Compound	System	Theory	Remark	Core-level Ir 4f7/2 binding energy (from the Fermi level, calibrated to one measured line) [eV]	Core-level Ir 4f7/2 binding-energy shift (relative to the substrate's own line) [eV]	Initial-state part of the Ir 4f7/2 shift (relative to the substrate's own line) [eV]	Final-state (screening) part of the Ir 4f7/2 shift (relative to the substrate's own line) [eV]
bare Ir(111)	surface Ir atom (bonded to 9 Ir, and to C of the adsorbate; 0.1 Å above the adsorbate-free surface's top heavy atom) beside reacted ZnMe2 (split into CH3Zn (on Ir) and CH3 (on Ir)), coverage 0.98 per nm²	r2SCAN ΔSCF on r2SCAN+rVV10 geometries	its lab check passed, but had no case like this; other products may be lower	60.48	-0.33	-0.43	0.10